Relaxed structures from a DFT study of an ordered monolayer of the phosphonic acid C18H39O3P (R-PO(OH)2 → RPO3H* + ½ H2, R = octadecyl) on bare Cu(110)

They can include metastable forms, forms that only their symmetry keeps from distorting, and reference structures, such as a clean host or a free molecule. Many lattices were held, and may come from another functional. Learned potentials proposed many of the starting structures, and made any amorphous part.

A slab (36 C, 30 Cu, 76 H, 6 O and 2 P atoms), relaxed in rev-vdW-DF2 with the first 10 atoms held:
150
Lattice="-7.5525 7.1206 0 -2.5175 -3.5603 0 0 0 54" pbc="T T F"
Cu -3.776 -1.78 1
Cu -1.259 -1.78 1
Cu -6.294 1.78 1
Cu -3.776 1.78 1
Cu -6.294 5.34 1
Cu -5.035 0 2.259
Cu -2.518 0 2.259
Cu 0 0 2.259
Cu -7.553 3.56 2.259
Cu -5.035 3.56 2.259
Cu -3.775 -1.784 3.547
Cu -1.261 -1.776 3.545
Cu -6.295 1.78 3.523
Cu -3.773 1.776 3.537
Cu -6.301 5.346 3.535
Cu -5.032 -0.005 4.838
Cu -7.563 3.566 4.838
Cu -5.037 3.564 4.809
Cu -2.524 -3.547 4.857
Cu -2.514 -0.015 4.856
Cu -6.286 1.795 6.036
Cu -3.805 -1.781 6.126
Cu -3.77 1.767 6.107
Cu -8.79 5.346 6.12
Cu -6.301 5.344 6.11
Cu -5.022 3.556 7.299
Cu -2.51 -3.546 7.365
Cu -5.053 0.036 7.37
Cu -2.55 -0.019 7.372
Cu -7.526 3.534 7.355
O -6.336 0.459 8.946
O -6.748 3.026 9.148
O -2.203 -2.985 9.192
O -2.702 -0.426 9.305
P -6.716 1.648 9.857
P -2.662 -1.799 10.033
H -6.151 4.216 9.971
H -2.088 0.751 10.107
O -5.617 4.918 10.492
O -1.592 1.483 10.628
H -4.573 1.998 10.727
H -8.135 5.797 10.99
C -5.547 1.798 11.212
C -1.552 -1.608 11.439
H -5.258 -0.321 11.564
H -8.723 3.395 11.702
H -5.814 2.713 11.771
H -1.894 -0.738 12.027
C -5.445 0.593 12.15
C -8.941 4.276 12.328
H -3.371 0.98 12.605
H -6.403 0.451 12.683
H -6.878 4.689 12.809
H -2.34 -3.057 12.851
C -4.31 0.785 13.158
C -7.818 4.469 13.35
H -3.947 -1.32 13.486
H -7.434 2.359 13.653
H -4.497 1.696 13.759
H -8.028 5.365 13.967
C -4.107 -0.407 14.091
C -7.608 3.264 14.267
H -2.012 -0.022 14.462
H -5.032 -0.589 14.673
H -5.515 3.636 14.665
H -8.536 3.064 14.838
C -2.932 -0.215 15.049
C -6.443 3.449 15.24
H -2.531 -2.315 15.385
H -6.076 1.343 15.577
H -3.095 0.7 15.651
H -6.609 4.363 15.842
C -2.693 -1.398 15.985
C -6.226 2.261 16.177
H -8.147 6.117 16.329
H -4.123 2.617 16.532
H -3.607 -1.588 16.581
H -7.147 2.085 16.768
C -1.507 -1.193 16.927
C -5.043 2.445 17.126
H -8.659 3.83 17.277
H -1.668 -0.274 17.523
H -4.681 0.34 17.475
H -5.189 3.367 17.721
C -8.81 4.752 17.871
C -4.822 1.263 18.069
H -6.705 5.141 18.19
H -2.714 1.615 18.404
H -2.165 -2.551 18.479
H -5.737 1.096 18.67
C -7.613 4.961 18.799
C -3.629 1.449 19.006
H -7.219 2.865 19.158
H -3.268 -0.655 19.361
H -7.764 5.885 19.389
H -3.767 2.374 19.598
C -7.364 3.79 19.747
C -3.403 0.271 19.953
H -5.255 4.167 20.062
H -1.293 0.626 20.273
H -8.27 3.614 20.359
H -4.315 0.107 20.56
C -6.164 3.996 20.672
C -2.204 0.459 20.882
H -5.78 1.899 21.038
H -1.834 -1.643 21.236
H -6.308 4.923 21.26
H -2.34 1.385 21.474
C -5.921 2.826 21.625
C -1.972 -0.717 21.828
H -3.812 3.195 21.941
H -7.416 6.769 22.149
H -6.83 2.657 22.236
H -2.884 -0.885 22.435
C -4.722 3.028 22.551
C -0.775 -0.523 22.757
H -4.343 0.931 22.923
H -4.863 3.957 23.136
H -7.943 4.498 23.114
H -0.915 0.402 23.348
C -4.485 1.86 23.506
C -8.089 5.423 23.704
H -2.377 2.228 23.833
H -8.501 2.238 24.034
H -5.397 1.695 24.114
H -1.449 -1.87 24.309
C -3.291 2.064 24.438
C -6.897 5.627 24.638
H -2.904 -0.031 24.821
H -3.435 2.995 25.019
H -6.486 3.535 25.01
H -7.045 6.554 25.224
C -3.058 0.9 25.4
C -6.659 4.459 25.594
H -3.478 -2.277 25.738
H -3.975 0.73 25.999
H -7.089 1.318 25.954
H -7.578 4.274 26.183
C -1.873 1.117 26.341
C -5.485 4.686 26.547
H -1.473 -0.987 26.77
H -4.549 -1.51 26.911
H -5.039 2.587 26.954
H -8.183 2.049 27.127
C -1.642 -0.041 27.311
C -5.239 3.521 27.504
H -2.514 -0.188 27.969
H -0.764 0.14 27.953
H -6.116 3.343 28.149
H -4.374 3.715 28.16

A slab (36 C, 30 Cu, 76 H, 6 O and 2 P atoms), relaxed in rev-vdW-DF2 with the first 10 atoms held:
150
Lattice="-7.5525 7.1206 0 -2.5175 -3.5603 0 0 0 54" pbc="T T F"
Cu -3.776 -1.78 1
Cu -1.259 -1.78 1
Cu -6.294 1.78 1
Cu -3.776 1.78 1
Cu -6.294 5.34 1
Cu -5.035 0 2.259
Cu -2.518 0 2.259
Cu 0 0 2.259
Cu -7.553 3.56 2.259
Cu -5.035 3.56 2.259
Cu -3.775 -1.779 3.522
Cu -6.295 1.784 3.543
Cu -3.78 1.787 3.533
Cu -8.807 5.336 3.536
Cu -6.293 5.335 3.546
Cu -5.041 0.008 4.835
Cu -2.514 0.005 4.808
Cu -10.063 3.554 4.834
Cu -7.548 3.544 4.854
Cu -5.038 3.574 4.853
Cu -3.762 -1.764 6.031
Cu -6.267 1.787 6.113
Cu -3.776 1.786 6.105
Cu -8.799 5.325 6.103
Cu -6.316 5.338 6.124
Cu -2.498 -0.004 7.297
Cu -2.526 -3.527 7.361
Cu -5.001 -0.022 7.352
Cu -7.575 3.54 7.371
Cu -5.018 3.574 7.359
O -1.279 0.454 8.941
O -4.202 -0.539 9.136
O -4.666 4.129 9.182
O -7.684 3.126 9.307
P -4.173 -1.915 9.849
H -3.609 0.656 9.963
P -7.642 1.751 10.031
H -7.067 4.301 10.108
O -3.076 1.358 10.483
O -6.568 5.03 10.63
H -2.033 -1.552 10.723
H -5.56 2.228 10.986
C -3.006 -1.768 11.203
C -6.529 1.941 11.435
H -7.742 6.791 11.528
H -3.619 3.384 11.703
H -3.283 -0.862 11.773
H -6.874 2.809 12.024
C -2.897 -2.984 12.125
C -6.358 0.706 12.328
H -8.376 4.517 12.585
H -1.337 0.424 12.657
H -4.296 1.125 12.811
H -4.791 4.05 12.851
C -9.315 4.319 13.135
C -5.236 0.904 13.351
H -6.439 5.771 13.446
H -1.949 -1.895 13.744
H -4.855 -1.206 13.664
H -5.448 1.802 13.965
C -9.118 3.118 14.058
C -5.022 -0.297 14.275
H -7.025 3.492 14.448
H -7.53 6.493 14.632
H -2.925 0.072 14.657
H -3.429 3.069 14.852
C -7.95 3.302 15.027
C -3.85 -0.111 15.24
H -5.051 4.757 15.353
H -3.476 -2.216 15.586
H -8.114 4.214 15.631
H -4.01 0.807 15.838
C -7.727 2.111 15.957
C -3.626 -1.295 16.182
H -5.628 2.48 16.321
H -1.522 -0.935 16.536
H -6.131 5.486 16.544
H -4.546 -1.469 16.775
C -6.549 2.301 16.911
C -2.442 -1.106 17.13
H -6.176 0.198 17.258
H -6.705 3.221 17.507
H -9.628 3.91 17.488
H -2.59 -0.182 17.723
C -6.324 1.12 17.852
C -2.219 -2.285 18.078
H -4.22 1.481 18.198
H -7.242 0.947 18.449
H -7.664 5.189 18.421
H -3.135 -2.451 18.677
C -5.138 1.311 18.795
C -8.581 5.025 19.02
H -4.771 -0.791 19.153
H -5.284 2.236 19.386
H -8.218 2.922 19.386
H -1.17 -1.168 19.608
C -4.913 0.135 19.743
C -8.359 3.85 19.973
H -2.807 0.491 20.082
H -5.83 -0.032 20.343
H -6.251 4.203 20.312
H -9.276 3.687 20.573
C -3.723 0.326 20.682
C -7.168 4.041 20.913
H -3.356 -1.775 21.047
H -3.865 1.253 21.271
H -6.807 1.938 21.284
H -7.308 4.97 21.499
C -3.499 -0.848 21.634
C -6.946 2.868 21.869
H -1.393 -0.489 21.976
H -4.416 -1.013 22.234
H -4.838 3.221 22.203
H -7.862 2.709 22.472
C -2.311 -0.652 22.575
C -5.754 3.061 22.806
H -9.494 4.369 22.948
H -2.455 0.277 23.159
H -5.382 0.961 23.179
H -5.893 3.991 23.39
C -2.088 -1.823 23.532
C -5.53 1.89 23.763
H -7.537 5.66 23.878
H -3.008 -1.987 24.127
H -3.427 2.261 24.111
H -6.448 1.726 24.359
C -8.456 5.499 24.476
C -4.345 2.091 24.707
H -8.072 3.405 24.862
H -1.051 -0.689 25.053
H -3.944 -0.003 25.083
H -4.497 3.018 25.292
C -8.231 4.335 25.44
C -4.116 0.923 25.666
H -6.139 4.736 25.792
H -2.027 1.33 26.032
H -9.151 4.166 26.033
H -5.037 0.742 26.252
C -7.053 4.554 26.389
C -2.945 1.147 26.622
H -6.619 2.453 26.797
H -2.514 -0.953 27.043
H -7.223 5.48 26.968
H -3.121 2.075 27.196
C -6.812 3.388 27.347
C -2.709 -0.014 27.588
H -7.688 3.216 27.994
H -5.944 3.577 28.001
H -3.589 -0.182 28.23
H -1.846 0.178 28.245

A slab (36 C, 30 Cu, 76 H, 6 O and 2 P atoms), relaxed in rev-vdW-DF2 with the first 10 atoms held:
150
Lattice="-7.5525 7.1206 0 -2.5175 -3.5603 0 0 0 54" pbc="T T F"
Cu -3.776 -1.78 1
Cu -1.259 -1.78 1
Cu -6.294 1.78 1
Cu -3.776 1.78 1
Cu -6.294 5.34 1
Cu -5.035 0 2.259
Cu -2.518 0 2.259
Cu 0 0 2.259
Cu -7.553 3.56 2.259
Cu -5.035 3.56 2.259
Cu -3.782 -1.773 3.536
Cu -1.26 -1.779 3.523
Cu -6.294 1.775 3.546
Cu -3.778 1.784 3.544
Cu -6.292 5.335 3.537
Cu -2.519 -3.556 4.809
Cu -2.526 0.009 4.838
Cu -7.551 3.554 4.836
Cu -5.042 0.013 4.856
Cu -5.033 3.545 4.855
Cu -1.252 -1.763 6.035
Cu -3.782 -1.774 6.11
Cu -6.322 1.78 6.126
Cu -3.755 1.785 6.118
Cu -6.289 5.325 6.106
Cu -10.059 3.556 7.297
Cu -5.028 0.013 7.364
Cu -2.492 -0.021 7.359
Cu -5.066 3.543 7.37
Cu -7.571 3.594 7.365
O -8.854 4.014 8.942
O -1.712 -0.539 9.149
O -4.685 0.586 9.182
O -5.179 3.144 9.307
P -1.68 -1.918 9.854
H -1.113 0.647 9.971
P -5.138 1.77 10.031
H -7.081 0.762 10.111
O -3.098 -2.209 10.49
O -6.582 1.491 10.632
H -7.085 5.54 10.716
H -3.051 2.237 10.979
C -8.059 5.345 11.205
C -4.02 1.957 11.432
H -7.785 3.222 11.551
H -3.643 -0.161 11.701
H -0.763 -0.861 11.767
H -4.356 2.83 12.02
C -7.96 4.137 12.139
C -3.857 0.723 12.325
H -5.879 4.506 12.575
H -8.915 4.003 12.68
H -1.791 1.131 12.801
H -4.807 0.515 12.851
C -6.814 4.32 13.137
C -2.731 0.916 13.345
H -6.462 2.214 13.465
H -2.359 -1.194 13.656
H -6.987 5.234 13.738
H -2.937 1.815 13.958
C -6.614 3.128 14.07
C -2.523 -0.285 14.267
H -4.515 3.501 14.433
H -0.425 0.077 14.654
H -7.538 2.952 14.656
H -3.449 -0.477 14.843
C -5.435 3.316 15.023
C -1.352 -0.106 15.234
H -5.04 1.216 15.362
H -5.59 4.234 15.623
H -8.537 4.907 15.572
H -1.511 0.809 15.836
C -5.203 2.133 15.961
C -1.134 -1.294 16.171
H -3.105 2.522 16.319
H -6.582 6.184 16.527
H -6.121 1.945 16.551
H -2.054 -1.468 16.762
C -4.023 2.336 16.911
C -7.502 6.012 17.12
H -3.627 0.238 17.263
H -4.186 3.256 17.505
H -7.133 3.907 17.474
H -7.65 6.934 17.715
C -3.785 1.16 17.855
C -7.279 4.832 18.065
H -1.685 1.547 18.201
H -7.691 1.633 18.409
H -4.701 0.978 18.452
H -8.196 4.662 18.664
C -2.6 1.366 18.798
C -6.091 5.024 19.007
H -2.209 -0.731 19.158
H -2.758 2.29 19.388
H -5.716 2.923 19.368
H -8.754 2.39 19.597
C -2.361 0.194 19.747
C -5.863 3.849 19.957
H -2.776 -2.981 20.082
H -3.274 0.018 20.349
H -6.275 0.654 20.294
H -6.778 3.679 20.558
C -1.171 0.4 20.684
C -4.672 4.045 20.896
H -8.332 5.423 21.041
H -3.842 -2.236 21.275
H -4.296 1.945 21.256
H -7.334 1.411 21.485
C -0.928 -0.773 21.632
C -4.441 2.871 21.845
H -8.893 3.167 21.956
H -1.839 -0.949 22.238
H -4.852 -0.324 22.178
H -5.355 2.701 22.448
C -7.286 6.551 22.563
C -5.766 -0.493 22.781
H -6.894 4.453 22.923
H -2.87 0.968 23.144
H -2.4 -3.205 23.153
H -5.91 0.433 23.37
C -7.043 5.379 23.512
C -3.016 1.894 23.732
H -7.455 2.195 23.838
H -3.428 -1.296 24.065
H -7.954 5.204 24.117
H -3.93 1.724 24.334
C -8.367 2.026 24.444
C -4.342 -1.466 24.668
H -5.452 3.494 24.827
H -1.432 -0.001 25.042
H -8.515 2.957 25.025
H -4.489 -0.538 25.254
C -5.61 4.424 25.406
C -1.59 0.927 25.625
H -6.029 1.254 25.737
H -2.01 -2.243 25.961
H -6.523 4.251 26.008
H -2.505 0.754 26.224
C -6.94 1.086 26.343
C -2.922 -2.415 26.565
H -4.014 2.545 26.777
H -7.099 2.021 26.912
H -7.541 6.164 26.992
H -3.082 -1.482 27.136
C -4.183 3.492 27.315
C -0.166 -0.012 27.534
H -5.82 0.117 27.952
H -5.051 3.345 27.979
H -1.039 -0.167 28.189
H -9.362 3.735 28.177

A slab (18 C, 18 Cu, 38 H, 3 O and 1 P atoms), relaxed in rev-vdW-DF2 with the first 6 atoms held:
78
Lattice="-5.035 3.5603 0 -2.5175 -3.5603 0 0 0 54" pbc="T T F"
Cu -3.776 -1.78 1
Cu -1.259 -1.78 1
Cu -3.776 1.78 1
Cu -5.035 0 2.259
Cu -2.518 0 2.259
Cu 0 0 2.259
Cu -6.291 1.781 3.55
Cu -3.774 1.779 3.531
Cu -3.777 -1.782 3.551
Cu -7.548 0.003 4.847
Cu -5.032 0.006 4.82
Cu -2.516 -0.011 4.846
Cu -3.756 -1.817 6.14
Cu -1.268 -1.763 6.148
Cu -3.759 1.797 6.053
Cu -5.02 -0.001 7.286
Cu -2.509 0.015 7.401
Cu -5.022 3.537 7.411
O -3.884 0.422 8.94
O -4.354 2.975 9.254
P -4.249 1.574 9.905
H -6.188 0.552 10.074
O -5.627 1.23 10.601
H -4.614 -1.5 10.679
H -2.413 -0.423 11.176
C -2.996 1.67 11.192
H -5.833 -1.111 11.909
C -2.666 0.359 11.914
H -3.123 -2.674 12.295
H -3.552 0.006 12.473
C -1.485 0.544 12.873
H -5.941 2.026 12.933
H -4.235 -2.2 13.588
C -1.117 -0.72 13.65
H -6.608 -0.149 13.984
H -1.988 -1.054 14.247
H -4.285 0.971 14.56
C -4.947 3.031 14.574
H -2.655 -3.299 15.317
C -4.53 1.754 15.306
H -4.993 -1.225 15.67
H -5.391 1.363 15.88
H -2.676 -0.115 16.228
C -3.338 1.945 16.244
H -6.1 -0.832 16.99
C -2.922 0.668 16.974
H -3.387 -2.309 17.34
H -3.783 0.276 17.548
H -1.066 -1.202 17.889
C -1.73 0.857 17.913
C -1.312 -0.422 18.638
H -4.494 -1.924 18.662
H -6.812 0.161 19.004
H -2.172 -0.817 19.211
H -4.494 1.267 19.553
C -5.155 3.327 19.577
H -2.884 -3.014 20.326
C -4.737 2.047 20.302
H -5.2 -0.933 20.663
H -5.597 1.655 20.877
H -2.88 0.178 21.222
C -3.544 2.237 21.238
H -6.304 -0.541 21.984
C -3.128 0.959 21.968
H -3.592 -2.028 22.335
H -3.99 0.567 22.539
H -1.309 -0.92 22.908
C -1.938 1.15 22.91
C -1.53 -0.126 23.648
H -4.699 -1.623 23.651
H -7.022 0.439 23.965
H -2.387 -0.495 24.242
C -0.318 0.058 24.562
H -4.693 1.537 24.568
H -3.06 -2.713 25.305
C -4.932 2.34 25.286
H -5.736 1.968 25.942
H -4.039 2.506 25.91

A slab (18 C, 18 Cu, 38 H, 3 O and 1 P atoms), relaxed in rev-vdW-DF2 with the first 6 atoms held:
78
Lattice="-5.035 3.5603 0 -2.5175 -3.5603 0 0 0 54" pbc="T T F"
Cu -3.776 -1.78 1
Cu -1.259 -1.78 1
Cu -3.776 1.78 1
Cu -5.035 0 2.259
Cu -2.518 0 2.259
Cu 0 0 2.259
Cu -3.775 -1.781 3.545
Cu -6.294 1.778 3.534
Cu -3.781 1.785 3.547
Cu -5.035 -0.008 4.843
Cu -2.52 0.007 4.828
Cu -0.005 0.002 4.837
Cu -3.787 -1.76 6.136
Cu -1.258 -1.778 6.058
Cu -3.77 1.76 6.132
Cu -5.024 3.542 7.336
Cu -5.038 0.022 7.405
Cu -2.526 0.001 7.353
O -6.28 0.496 9.046
O -1.573 -0.486 9.091
P -1.699 -1.836 9.85
H -1.155 0.773 9.833
O -3.217 -1.984 10.28
H -3.786 2.082 10.796
H -4.243 0.436 11.273
C -5.868 1.868 11.431
C -4.382 1.503 11.525
H -0.994 -0.651 11.764
H -6.445 1.232 12.127
H -4.296 -1.896 12.539
C -3.901 1.787 12.956
H -6.467 -0.682 13.142
H -2.483 0.181 13.208
C -2.498 1.286 13.289
H -4.62 1.337 13.671
H -2.436 -2.012 14.308
C -4.561 -1.867 14.693
H -4.578 -0.762 14.776
H -0.632 0.077 14.987
C -3.167 -2.378 15.058
H -2.776 1.324 15.439
H -5.616 1.454 16.053
C -2.703 -1.953 16.452
H -2.72 -0.847 16.524
H -6.328 -0.01 16.744
C -6.342 1.096 16.811
H -3.431 -2.316 17.206
H -3.751 1.356 17.793
C -5.87 1.527 18.2
H -0.845 -0.927 18.265
H -4.471 -0.099 18.496
C -4.476 1.008 18.556
H -6.598 1.173 18.959
H -1.879 1.266 19.53
C -3.997 1.445 19.941
H -4.001 2.551 19.999
H -2.601 -0.184 20.238
C -2.604 0.922 20.295
H -4.723 1.099 20.704
H -2.521 -2.378 21.273
H -4.642 -1.092 21.734
C -2.123 1.362 21.678
C -3.249 -2.723 22.034
H -0.729 -0.269 21.975
H -2.849 1.019 22.442
H -5.682 1.122 23.036
C -2.773 -2.287 23.42
H -2.78 -1.181 23.479
H -6.401 -0.349 23.703
C -6.416 0.756 23.782
H -3.5 -2.634 24.181
H -3.81 1.038 24.807
C -5.957 1.17 25.181
H -0.949 -1.287 25.26
H -4.515 -0.438 25.503
C -4.557 0.663 25.528
H -6.683 0.794 25.926
H -4.242 0.988 26.533

A slab (18 C, 18 Cu, 38 H, 3 O and 1 P atoms), relaxed in rev-vdW-DF2 with the first 6 atoms held:
78
Lattice="-5.035 3.5603 0 -2.5175 -3.5603 0 0 0 54" pbc="T T F"
Cu -3.776 -1.78 1
Cu -1.259 -1.78 1
Cu -3.776 1.78 1
Cu -5.035 0 2.259
Cu -2.518 0 2.259
Cu 0 0 2.259
Cu -3.777 -1.779 3.539
Cu -6.29 1.777 3.537
Cu -3.774 1.78 3.536
Cu -5.036 0.001 4.843
Cu -2.517 -0.006 4.82
Cu -0.001 -0.002 4.829
Cu -3.776 -1.791 6.119
Cu -1.268 -1.792 6.105
Cu -3.763 1.791 6.086
Cu -2.519 -0.001 7.319
Cu -0.022 -0.011 7.334
Cu -5.008 -0.003 7.362
O -4.47 0.51 9.182
O -4.81 3.079 9.213
H -6.935 0.769 9.933
P -4.974 1.731 9.956
O -1.472 -1.947 10.333
H -4.585 -1.44 10.924
H -2.495 0.455 11.357
C -2.651 1.512 11.638
C -4.144 1.853 11.554
H -4.326 2.881 11.914
H -4.713 1.187 12.227
H -2.568 -1.86 12.634
C -4.689 -1.796 13.074
H -4.762 -0.712 13.293
H -0.717 0.186 13.272
C -3.272 -2.273 13.382
H -2.874 1.275 13.779
H -5.727 1.546 14.405
C -2.817 -1.893 14.792
H -2.844 -0.791 14.9
H -6.429 0.056 15.055
C -6.455 1.16 15.147
H -3.546 -2.286 15.53
H -3.873 1.417 16.161
C -5.998 1.562 16.55
H -0.983 -0.894 16.639
H -4.588 -0.057 16.83
C -4.604 1.048 16.91
H -1.695 -2.374 17.293
H -2.019 1.294 17.928
C -4.145 1.463 18.308
H -4.153 2.568 18.383
H -2.749 -0.167 18.607
C -2.756 0.939 18.677
H -4.881 1.103 19.055
H -2.688 -2.376 19.701
H -4.819 -1.092 20.141
C -2.298 1.362 20.073
C -3.429 -2.726 20.448
H -0.909 -0.271 20.382
H -3.037 1.011 20.82
H -5.883 1.079 21.482
C -2.976 -2.299 21.845
H -2.977 -1.193 21.91
H -6.624 -0.374 22.165
C -6.627 0.732 22.228
H -3.719 -2.646 22.59
H -4.047 1.007 23.271
C -6.177 1.163 23.624
H -1.151 -1.292 23.688
H -4.776 -0.461 23.934
C -4.791 0.644 24.009
H -6.918 0.812 24.37
H -2.2 0.928 25.056
C -4.349 1.062 25.413
H -4.38 2.166 25.489
H -2.91 -0.543 25.758
C -2.952 0.559 25.775
H -5.083 0.686 26.151
H -2.645 0.893 26.779

A slab (36 C, 42 Cu, 76 H, 6 O and 2 P atoms), relaxed in rev-vdW-DF2 with the first 14 atoms held:
162
Lattice="7.5525 7.1206 0 -5.035 3.5603 0 0 0 54" pbc="T T F"
Cu -1.259 1.78 1
Cu 1.259 1.78 1
Cu -1.259 5.34 1
Cu 1.259 5.34 1
Cu 3.776 5.34 1
Cu 1.259 8.901 1
Cu 3.776 8.901 1
Cu 0 0 2.259
Cu -2.517 3.56 2.259
Cu 0 3.56 2.259
Cu 2.518 3.56 2.259
Cu 0 7.121 2.259
Cu 2.517 7.121 2.259
Cu 5.035 7.121 2.259
Cu -1.258 1.792 3.533
Cu 3.771 5.328 3.548
Cu 3.775 8.9 3.55
Cu 1.255 1.79 3.551
Cu -1.259 5.342 3.561
Cu 1.264 5.339 3.564
Cu 1.26 8.892 3.55
Cu -2.519 3.583 4.845
Cu 5.03 7.115 4.811
Cu 7.55 7.12 4.838
Cu 0.009 3.577 4.866
Cu 2.513 3.554 4.884
Cu -0.002 7.107 4.855
Cu 2.517 7.108 4.883
Cu -1.257 1.795 6.037
Cu 3.777 5.338 6.116
Cu 1.276 8.872 6.131
Cu 3.759 8.926 6.142
Cu 1.266 1.763 6.175
Cu -1.254 5.349 6.184
Cu 1.241 5.339 6.199
Cu 5.047 7.15 7.242
Cu -0.026 3.509 7.393
Cu 2.508 3.542 7.408
Cu -2.544 3.556 7.397
Cu 7.55 7.121 7.377
Cu 0.013 7.157 7.377
Cu 2.542 7.127 7.451
O -1.333 2.935 8.987
O 6.147 7.419 9.011
O 2.517 4.107 9.285
H 5.451 5.752 9.425
O 3.022 6.684 9.418
O 4.899 4.93 9.542
P -1.59 1.645 9.78
P 3.334 5.241 9.874
H 3.889 8.027 9.986
O 4.467 8.79 10.322
H 0.451 1.084 10.769
H 0.331 3.605 10.951
C -0.438 1.6 11.178
C 3.217 5.089 11.667
C -0.021 2.954 11.771
H -0.866 0.93 11.946
H 3.737 4.142 11.894
H 2.154 4.935 11.914
H 4.627 6.741 11.904
H 2.203 7.647 11.909
H -1.951 3.941 11.971
H 0.859 2.766 12.415
H -0.157 5.63 12.447
C 3.795 6.269 12.458
C -1.08 3.68 12.604
C 2.744 7.318 12.818
H 3.945 9.107 12.8
C -0.506 4.947 13.248
H -1.458 3.004 13.396
H 4.24 5.891 13.392
H 1.99 6.842 13.475
C 3.355 8.522 13.528
H 1.548 9.713 13.476
H -2.349 6.033 13.59
H 0.399 4.672 13.827
H -4.171 4.179 13.993
H -0.304 7.526 14.058
C -1.465 5.704 14.17
C 2.329 9.424 14.206
H 4.07 8.166 14.296
C -4.597 3.559 14.806
C -0.812 6.922 14.833
H 2.447 4.595 14.928
H -1.414 1.098 15.018
H -1.85 5.021 14.951
H 1.808 8.854 15.001
H 0.45 2.737 15.357
H -3.738 3.266 15.442
H 4.435 6.064 15.472
H -0.008 6.579 15.512
C -0.534 0.831 15.636
C 3.251 4.253 15.611
C 0.095 2.105 16.194
C 3.915 5.475 16.251
H 2.114 6.673 16.316
H 2.747 3.656 16.394
H -1.753 3.186 16.497
H 6.628 7.337 16.47
H 4.011 8.246 16.71
H 1 1.838 16.775
H 0.178 4.794 16.791
H 4.706 5.139 16.949
C 2.94 6.387 16.998
C -0.849 2.915 17.078
C 3.595 7.655 17.548
C -0.206 4.184 17.631
H 1.764 8.792 17.743
H 2.469 5.825 17.827
H -1.206 2.285 17.915
H -2.04 5.301 17.878
H -3.899 3.296 18.031
H 0.682 3.91 18.234
H -0.102 6.894 18.179
H 4.461 7.375 18.18
C 2.643 8.53 18.364
C -1.151 5.028 18.481
C 3.289 9.814 18.885
C -0.501 6.3 19.022
H 2.701 3.864 19.238
H 6.483 7.357 19.154
H 2.248 7.946 19.217
H -1.534 4.421 19.323
H 0.809 1.885 19.422
H -3.362 2.435 19.477
H 4.587 5.493 19.527
H 0.378 6.026 19.639
C 7.385 7.099 19.744
C 3.585 3.602 19.852
C 0.472 1.262 20.273
C 4.228 4.883 20.378
H -1.377 2.334 20.594
H 1.988 10.053 20.596
H 2.376 5.96 20.659
H -1.838 6.569 20.701
H -3.646 4.568 20.84
H 0.537 3.975 20.867
H 4.271 7.614 20.911
H 0.096 8.186 20.965
C -0.462 2.078 21.166
C 3.285 5.717 21.244
C 0.165 3.361 21.71
C 3.905 7.012 21.765
H -1.691 4.438 21.937
H -0.802 1.448 22.011
H 2.043 8.079 21.979
H 2.939 5.105 22.099
H -3.636 2.653 22.271
H 1.057 3.107 22.316
H 0.177 6.122 22.27
H 4.8 6.775 22.374
C -0.804 4.193 22.552
C 2.933 7.853 22.595
C -0.188 5.483 23.091
C 3.545 9.156 23.105
H -1.179 3.579 23.391
H 2.566 7.253 23.447
H 0.671 5.268 23.748
H -0.917 6.069 23.674
H 2.812 9.757 23.667
H 4.398 8.959 23.774
